Calculated properties

[r2SCAN+DMFT at 600 K with a fixed double counting, paramagnetic, with an assumed rate for phonons] Mn2Fe4Ga2C (#123): DMFT-calculated specific electrical resistance at 600 K = 147 μΩ-cm, paramagnetic DMFT Seebeck coefficient at 600 K = 4 uV/K
[r2SCAN+DMFT at 600 K with a fixed double counting, paramagnetic, with an assumed rate for phonons] Mn2Co3Si (#194), double counting: fixed, bands: r2scan, kelvin: 600: DMFT-calculated specific electrical resistance at 600 K = 110 μΩ-cm, paramagnetic DMFT Seebeck coefficient at 600 K = 4 uV/K
[r2SCAN+DMFT at 600 K, paramagnetic, with an assumed rate for phonons] CsW2O6 (Fd-3m): DMFT-calculated specific electrical resistance at 600 K = 658 μΩ-cm, DFT+DMFT thermopower S(600 K) = -84.2 uV/K
[r2SCAN+DMFT at 600 K with a fixed double counting, paramagnetic, with an assumed rate for phonons] ScFeCo2 (#225), double counting: fixed, bands: r2scan, kelvin: 600: DMFT-calculated specific electrical resistance at 600 K = 126 μΩ-cm, DFT+DMFT thermopower S(600 K) = 7.7 uV/K
[r2SCAN+DMFT at 600 K with a fixed double counting, paramagnetic, with an assumed rate for phonons] MnFe14Ge (Cmmm): DMFT-calculated specific electrical resistance at 600 K = 92 μΩ-cm, paramagnetic DMFT Seebeck coefficient at 600 K = 1 uV/K
[r2SCAN+DMFT at 600 K with a fixed double counting, paramagnetic, with an assumed rate for phonons] VFeCo4Ga2 (#166): DMFT-calculated specific electrical resistance at 600 K = 179 μΩ-cm, DFT+DMFT thermopower S(600 K) = -24.3 uV/K
[r2SCAN+DMFT at 600 K with a fixed double counting, paramagnetic, with an assumed rate for phonons] NbFe3Ni12 (#229), double counting: fixed, bands: r2scan, kelvin: 600: DMFT-calculated specific electrical resistance at 600 K = 144 μΩ-cm
[r2SCAN+DMFT at 600 K with a fixed double counting, paramagnetic, with an assumed rate for phonons] HfMn2 (#194): DMFT-calculated specific electrical resistance at 600 K = 110 μΩ-cm
[r2SCAN+DMFT at 600 K with a fixed double counting, paramagnetic, with an assumed rate for phonons] Heusler Ni2MnGe (Fm-3m): DMFT-calculated specific electrical resistance at 600 K = 89 μΩ-cm, paramagnetic DMFT Seebeck coefficient at 600 K = 16 uV/K
[r2SCAN+DMFT at 600 K with a fixed double counting, paramagnetic, with an assumed rate for phonons] SrMnSb2 (#129) (remark: with mostly assumed scattering): DMFT-calculated specific electrical resistance at 600 K = 42 μΩ-cm
[r2SCAN+DMFT at 600 K with a fixed double counting, paramagnetic, with an assumed rate for phonons] Tc3Co (P63/mmc) (remark: with mostly assumed scattering): DMFT-calculated specific electrical resistance at 600 K = 18 μΩ-cm, DFT+DMFT thermopower S(600 K) = -22.3 uV/K
[r2SCAN+DMFT at 600 K with a fixed double counting, paramagnetic, with an assumed rate for phonons] Fe8Co (I4/mmm): DMFT-calculated specific electrical resistance at 600 K = 65.9 μΩ-cm, paramagnetic DMFT Seebeck coefficient at 600 K = -1 uV/K
[r2SCAN+DMFT at 600 K with a fixed double counting, paramagnetic, with an assumed rate for phonons] Mg3Ni2Ga (#227) (remark: with mostly assumed scattering): DMFT-calculated specific electrical resistance at 600 K = 32 μΩ-cm, DFT+DMFT thermopower S(600 K) = -27.6 uV/K
[r2SCAN+DMFT at 600 K with a fixed double counting, paramagnetic, with an assumed rate for phonons] Mn4FeAl5 (#123): DMFT-calculated specific electrical resistance at 600 K = 139 μΩ-cm, DFT+DMFT thermopower S(600 K) = 0.5 uV/K
[r2SCAN+DMFT at 600 K with a fixed double counting, paramagnetic, with an assumed rate for phonons] Y2Mn5Co12 (#166): DMFT-calculated specific electrical resistance at 600 K = 96 μΩ-cm, paramagnetic DMFT Seebeck coefficient at 600 K = 0.0 uV/K
[r2SCAN+DMFT at 600 K with a fixed double counting, paramagnetic, with an assumed rate for phonons] Fe2CoPt4Cu (#99): DMFT-calculated specific electrical resistance at 600 K = 67 μΩ-cm, DFT+DMFT thermopower S(600 K) = -3.5 uV/K
[r2SCAN+DMFT at 600 K with a fixed double counting, paramagnetic, with an assumed rate for phonons] ScMn6Ge6 (#191): DMFT-calculated specific electrical resistance at 600 K = 160 μΩ-cm, DFT+DMFT thermopower S(600 K) = -4.2 uV/K
[r2SCAN+DMFT at 600 K with a fixed double counting, paramagnetic, with an assumed rate for phonons] Ti2Mn4Al3 (#164): DMFT-calculated specific electrical resistance at 600 K = 203 μΩ-cm
[r2SCAN+DMFT at 600 K with a fixed double counting, paramagnetic, with an assumed rate for phonons] Mn5Fe2 (#15): DMFT-calculated specific electrical resistance at 600 K = 100 μΩ-cm, paramagnetic DMFT Seebeck coefficient at 600 K = 0.0 uV/K
[r2SCAN+DMFT at 600 K, paramagnetic, with an assumed rate for phonons] LaIrO4 (P21/c): DMFT-calculated specific electrical resistance at 600 K = 357 μΩ-cm
[r2SCAN+DMFT at 600 K with a fixed double counting, paramagnetic, with an assumed rate for phonons] MnNi4 (Cmmm), double counting: fixed, bands: r2scan, kelvin: 600: DMFT-calculated specific electrical resistance at 600 K = 58 μΩ-cm, DFT+DMFT thermopower S(600 K) = 12.4 uV/K
[r2SCAN+DMFT at 600 K with a fixed double counting, paramagnetic, with an assumed rate for phonons] Ti3Mn (#225), double counting: fixed, bands: r2scan, kelvin: 600 (remark: with mostly assumed scattering): DMFT-calculated specific electrical resistance at 600 K = 34 μΩ-cm, DFT+DMFT thermopower S(600 K) = -2.4 uV/K
[r2SCAN+DMFT at 600 K with a fixed double counting, paramagnetic, with an assumed rate for phonons] Fe2Al3Si (#227) (remark: with mostly assumed scattering): DMFT-calculated specific electrical resistance at 600 K = 97 μΩ-cm, DFT+DMFT thermopower S(600 K) = -0.6 uV/K
[r2SCAN+DMFT at 600 K with a fixed double counting, paramagnetic, with an assumed rate for phonons] L21 Co2FeSn: DMFT-calculated specific electrical resistance at 600 K = 183 μΩ-cm, DFT+DMFT thermopower S(600 K) = -45.8 uV/K
[r2SCAN+DMFT at 600 K with a fixed double counting, paramagnetic, with an assumed rate for phonons] Fe3C (P6322): DMFT-calculated specific electrical resistance at 600 K = 86 μΩ-cm, DFT+DMFT thermopower S(600 K) = 0.2 uV/K
[r2SCAN+DMFT at 600 K with a fixed double counting, paramagnetic, with an assumed rate for phonons] HfCoGe (#189) (remark: with mostly assumed scattering): DMFT-calculated specific electrical resistance at 600 K = 116 μΩ-cm
[r2SCAN+DMFT at 600 K with a fixed double counting, paramagnetic, with an assumed rate for phonons] Fe2CoAl (Immm): DMFT-calculated specific electrical resistance at 600 K = 123 μΩ-cm, DFT+DMFT thermopower S(600 K) = -5.1 uV/K
[r2SCAN+DMFT at 600 K with a fixed double counting, paramagnetic, with an assumed rate for phonons] Mn3Fe4 (#139): DMFT-calculated specific electrical resistance at 600 K = 92 μΩ-cm, paramagnetic DMFT Seebeck coefficient at 600 K = -2 uV/K
[r2SCAN+DMFT at 600 K with a fixed double counting, paramagnetic, with an assumed rate for phonons] Nb4MoMn (#123), double counting: fixed, bands: r2scan, kelvin: 600 (remark: with mostly assumed scattering): DMFT-calculated specific electrical resistance at 600 K = 17.5 μΩ-cm, paramagnetic DMFT Seebeck coefficient at 600 K = -5 uV/K
[r2SCAN+DMFT at 600 K with a fixed double counting, paramagnetic, with an assumed rate for phonons] Mn3Ru (#123): DMFT-calculated specific electrical resistance at 600 K = 98 μΩ-cm, paramagnetic DMFT Seebeck coefficient at 600 K = -1 uV/K
[r2SCAN+DMFT at 600 K with a fixed double counting, paramagnetic, with an assumed rate for phonons] Co3Ni13 (Amm2): DMFT-calculated specific electrical resistance at 600 K = 43.5 μΩ-cm
[r2SCAN+DMFT at 600 K with a fixed double counting, paramagnetic, with an assumed rate for phonons] Fe5Pd7 (#12): DMFT-calculated specific electrical resistance at 600 K = 108 μΩ-cm, DFT+DMFT thermopower S(600 K) = -3.1 uV/K